Computed values

With HSE12, we obtain for orthorhombic ZrSc2Pt3Zn3 in Amm2 an atomic volume of 17.4 A^3/atom.
With DFT (r2SCAN), we obtain for orthorhombic TiCoGa2 in Cmcm an atomic volume of 13.9 A^3/atom.
With DFT (r2SCAN), we obtain for rhombohedral Ag3InSnBi in R3 (shear strain of +1.5% between the [0001] and [1-100] directions) a N(E) within ~0.2 eV of EF of 0.346 states/eV per atom.
With hybrid DFT (HSE06), we obtain for cubic perovskite potassium manganese trichloride (ε_biax = -3% in the (111) plane, all other strains zero) a largest local spin magnetic moment μ_spin of 4.523 μB and a mean in-plane stress (negative in compression) of -2.748 GPa. Measurements on unstrained KMnCl3 (α, Pnma) find an ordered moment of 4.6 μB (for Mn).
Calculations on Ca5P8 in C2/m with MVS yield a hole eff. mass (directional harmonic avg.) of 0.673 m_0.
Calculations on rhombohedral CuIn2Bi in R3m (+2.4% isotropic strain within the (0001) plane) with SCAN yield a theoretical bandgap of 0.00 eV.
Calculations on ZnTe in P63mc with HSE06@PBE yield a theoretical minimum direct energy gap of 2.108 eV. Experiment gives ZnTe (cubic, F-43m) a band gap of 2.26 eV (300 K).
With SOGGA11, we obtain for tetragonal V7Ru in I4/mmm a N(E) within ~0.2 eV of EF of 1.272 states/eV per atom.
With r2SCAN+D3(BJ), we obtain for trigonal HfZr2S4Se2 in P-3m1 a hole eff. mass (directional harmonic avg.) of 0.343 m_0 and a median optical transition energy of 3.974 eV.
Calculations on monoclinic Rb2TlTb3S6 in C2/m (pressurized to 0.5 GPa) with DFT (r2SCAN) yield a net magnetic moment μ of 1.50 μB per atom.
With DFT-PBEsol, we obtain for monoclinic ordered AgCdIn0.5Ga0.5 in Pm (+3.6% isotropic strain within the (001) plane) an atomic volume of 20.1 A^3/atom.
Calculations on tetragonal BaSrZrS4 in I4mm with SevenNet-l3i5 (machine-learned potential) yield a formation energy of -1.85 eV/atom.
Calculations on hexagonal Cu10AlPt in P-62m (cell parameters taken from Cu10AlIn) with DFT (r2SCAN) yield a N(E) within ~0.4 eV of EF of 0.348 states/eV per atom.
Calculations on rhombohedral Zr2AuZn3 in R-3m with SOGGA11 yield a reflectance (589 nm) of 53.22 %, a refractive index at a wavelength of 589 nm of 2.519, an extinction coefficient κ (λ = 589 nm) of 3.025, a refractive index at a wavelength of 193 nm of 1.072 and an extinction coefficient κ (λ = 193 nm) of 2.291.
With hybrid DFT (HSE06), we obtain for MnRhCoSi in F-43m (-2% biaxial strain in the (001) plane) a theoretical bandgap of 0.00 eV.
Calculations on orthorhombic Ba6Zn2HgIn3 in Immm with mBEEF (remark: doubtful: it includes the strain energy of another functional's geometry) yield a formation energy of -0.42 eV/atom.